First-principles data

formula  space group  method  result
V2B2As  R-3m  PBE  density 6.15 g cm⁻³; ΔE vs. competing phases 136 meV per atom; cohesive energy 5.81 eV/atom; total DOS at the Fermi energy 0.67 per eV per atom
orthorhombic NaBeN  No. 64  the RPA on formation and cohesion (on PBEsol's orbitals)  E$_f$ (RPA) -0.70 eV/atom; RPA cohesive energy 3.71 eV/atom
monoclinic PtBrCl  No. 8  r²SCAN+rVV10  ΔH$_f$ -0.38 eV/atom
AuCdSn  F-43m  r²SCAN  total magnetic moment per atom 0.00 Bohr magnetons per atom
La2Mn4Si3H2  I4/mmm  r²SCAN  ΔH$_f$ -0.54 eV/atom
tetragonal Sr$_2$GeP$_4$  No. 122  G₀W₀@r²SCAN (with r²SCAN's spin-orbit coupling added)  computed G0W0+SOC direct band gap 1.48 eV; computed minimum direct gap minus fundamental gap from G0W0 with spin-orbit coupling 0.03 eV
monoclinic Th$_2$TaReN$_6$  No. 14  HSE06  computed VBM–CBM gap 0.00 eV
Fe2OF4  Cc  r²SCAN+U  density 4.27 g cm⁻³; ΔE vs. competing phases 30 meV per atom